DFT results

near-interface Si_C centre for SiO₂ on the polar faces of 4H-SiC, interface model 3, 3.0 Å into the 4H-SiC from interface 2, the C face, (000-1), of 4H-SiC against SiO2, at a site bonded to 4 Si by HISS (remark: one site in one model; the same calculation in HSE06 missed its lab check) => defect level (+1/0) above EV of 4H-SiC 0.57 eV, defect level (0/-1) above EV of 4H-SiC 3.50 eV